DFT (r2SCAN) run on Cu substituting for Si at the Σ5 (001) twist grain boundary in diamond-cubic Si, substituting for Si 1.9 Å from the boundary plane, charge 0, one solute atom per 1.48 nm² (remark: not checked against measurements) finished: segregation energy ΔE_seg from a bulk Si substitutional site (negative if bound) = -1.09 eV